1. V_O–H complex near the o-HfO₂(100)/a-SiO₂ interface, d = 0.7 Å from interface 1, in the o-HfO₂ region: DFT-r2SCAN (remark: one site in one model; not checked against measurements) hydrogen binding energy (positive when bound, relative to the free atom) for a charge-conserving reaction at q = +1 3.82 eV, hydrogen binding energy (positive when bound, relative to the free atom) for a charge-conserving reaction at q = 0 3.18 eV, hydrogen binding energy (positive when bound, relative to the free atom) for a charge-conserving reaction at q = -1 3.31 eV, binding energy (positive if bound) relative to a free H atom (Fermi level at the CBM of orthorhombic HfO2) 3.31 eV